First-principles data

Ni2Sb3Te (Pm) by r2SCAN => Ni-3d N(EF) per eV per Ni atom 0.48, Sb-5s N(EF) per eV per Sb atom 0.068, Sb-5p N(EF) per eV per Sb atom 0.31, Te-5s N(EF) per eV per Te atom 0.039, Te-5p N(EF) per eV per Te atom 0.31
Ti3Ga2Al (No. 15) by r2SCAN => Ti-3d N(EF) per eV per Ti atom 0.70, Ga-4s N(EF) per eV per Ga atom 0.009, Ga-4p N(EF) per eV per Ga atom 0.12, Al-3p N(EF) per eV per Al atom 0.087
CaIrZnGe2 (No. 119) by r2SCAN => Ca-3d N(EF) per eV per Ca atom 0.39, Ir-5d N(EF) per eV per Ir atom 0.92, Zn-3d N(EF) per eV per Zn atom 0.025, Ge-4s N(EF) per eV per Ge atom 0.042, Ge-4p N(EF) per eV per Ge atom 0.39
BaAg5Sn7 (No. 44) by r2SCAN => Ba-5d N(EF) per eV per Ba atom 0.35, Ag-4d N(EF) per eV per Ag atom 0.048, Sn-5s N(EF) per eV per Sn atom 0.086, Sn-5p N(EF) per eV per Sn atom 0.37
YZr2Rh (P4mm) by r2SCAN => Y-4d N(EF) per eV per Y atom 0.94, Zr-4d N(EF) per eV per Zr atom 0.80, Rh-4d N(EF) per eV per Rh atom 0.57
Ba2Pd6GaBi (No. 12) by r2SCAN => Ba-5d N(EF) per eV per Ba atom 0.25, Pd-4d N(EF) per eV per Pd atom 0.30, Ga-4s N(EF) per eV per Ga atom 0.019, Ga-4p N(EF) per eV per Ga atom 0.50, Bi-6s N(EF) per eV per Bi atom 0.063, Bi-6p N(EF) per eV per Bi atom 0.92
YZr2Co3 (P4/mmm) by r2SCAN => Y-4d N(EF) per eV per Y atom 0.35, Zr-4d N(EF) per eV per Zr atom 0.41, Co-3d N(EF) per eV per Co atom 0.15
SrMgPdGa (No. 160) by r2SCAN => Sr-4d N(EF) per eV per Sr atom 0.35, Pd-4d N(EF) per eV per Pd atom 0.18, Ga-4s N(EF) per eV per Ga atom 0.042, Ga-4p N(EF) per eV per Ga atom 0.89